DFT results

Within ωB97M-V/SMD//B3LYP-D4, hydrolytic cleavage of the germanium–oxygen bond of the GeO₂ model compound Ge(OH)₃-OGe(OH)₃ by H₃O⁺ in aqueous acid (2 further explicit waters, etchant at 1 mol/L, associative path) (remark: this method missed its lab check; the change with temperature is unreliable; probably too high, as the hydronium must stay beside the bond) is found to have a ΔG‡ at 80 °C (maximum rise in G from the reactants or any prior minimum) of 51.0 kJ/mol, a base-10 logarithm of the per-bond Eyring rate in s⁻¹ at 80 °C and an etchant concentration of 1 mol L⁻¹ of 5.3, a ΔG‡ at 160 °C (maximum rise in G from the reactants or any prior minimum) of 67.3 kJ/mol and a base-10 logarithm of the per-bond Eyring rate in s⁻¹ at 160 °C and an etchant concentration of 1 mol L⁻¹ of 4.8.

Within ωB97M-V/C-PCM//B3LYP-D4, the cleavage of the Si–O bond by aqueous OH⁻ in the Si(OSiH₃)(OH)₂-OSiH₃ cluster model of SiO₂ (2 further explicit waters, etchant at 1 mol/L, associative path) (remark: this method missed its lab check) is found to have a Gibbs free energy of the reactant complex relative to the separated reactants at 25 °C of -32.1 kJ/mol, a ΔG_TS1 referenced to the separate reactants (Si–O bond making and H transfer, T = 25 °C) of 18.1 kJ/mol, a G(adduct intermediate) − G(separated reactants) at 25 °C of -19.5 kJ/mol, a relative free energy of TS2 at 25 °C (Si-O cleavage, separated reactants taken as zero) of 10.1 kJ/mol and a relative free energy of the product complex (PC) at 25 °C, with the sum of the isolated reactants set to zero of -36.3 kJ/mol.

the reaction SiHCl3* → SiHCl2* + Cl* on Si-terminated CoSi2(111) precovered with 2.7 Me-amd per nm² (1.49 nm² cell, Me-amd: N,N'-dimethylacetamidinate) was studied in optB88-vdW//rev-vdW-DF2 (remark: the same calculation in rev-vdW-DF2 missed its lab check on clean surfaces' barriers; the layer has a lower arrangement that the search missed; the barrier may be too low, as DFT didn't follow the whole path), where its forward activation barrier from the adsorbed reactant equals 0.80 eV and its energy of the activated complex relative to the reactant in the gas phase equals 0.21 eV.

The removal of one surface atom as GeH3(g) on Ge(111), with one H on each top Ge atom, after adsorbing 6.4 H per nm² (1.25 nm² cell) was studied in rev-vdW-DF2//r2SCAN+rVV10 (remark: not checked against measurements; a rebuilt layer, which a real surface needn't reach; an upper bound), where its E_rem, lowest value among the sites found, any ligands sourced from the surface equals 2.63 eV.

tin-doped α-Ga₂O₃ (R-3c), 6.25% Ga-site substitution, 2.6×10²¹ cm⁻³ (periodic array of neutral dopants, at the undoped r2SCAN lattice, no spin-orbit coupling) was studied in LAK on r2SCAN geometries (remark: not checked against measurements), where its ΔE_V on doping (host-core aligned) equals -0.107 eV, its VBM spectral weight equals 97 %, its Sn-projected weight of the valence-band edge equals 0.3 %, its ΔE_C on doping (host-core aligned) equals -0.223 eV, its CBM spectral weight equals 98 % and its proportion of the CBM wavefunction residing on Sn equals 7.8 %.

S bound to the Si vacancy in zirconium disilicide (Cmcm) (the lowest of the inequivalent Si sites, S next to 8 Si and 4 Zr) was studied in DFT-r2SCAN, where its energy quantum of the softest of the three localised sulfur vibrations with the host held fixed equals 23 meV, its ħω_2 of S in the frozen host (ω_1 ≤ ω_2 ≤ ω_3) equals 24 meV and its highest vibrational mode energy ħω of S (host atoms fixed) equals 29 meV.

An O atom (neighbours Zn at 2.01 Å (which has 4 O), In at 2.09 Å (5 O), Zn at 2.15 Å (5 O), In at 2.15 Å (5 O); 2.88 Å from the defect) at interstitial H (charge -1; as H on metal; nearest metals In at 1.8 Å, In at 1.9 Å, Zn at 2.8 Å, Ga at 2.9 Å and Zn at 3.2 Å) in amorphous InGaZnO_x (In/Ga/Zn molar ratio 5/1/3) was studied in DFT-r2SCAN (remark: such values missed their lab check; a learned potential made the glass; usually not the lowest form at this charge), where its nuclear quadrupole coupling constant C_Q of ¹⁷O equals -2.22 MHz and its electric-field-gradient (EFG) asymmetry η equals 0.68.

gaseous VCl3(OtBu) (name: (tert-butoxo)trichlorovanadium) was studied in ωB97M-V without VV10//ωB97X-D3(BJ) (remark: not checked against measurements), where its average static electronic dipole polarizability equals 20.2 Å3.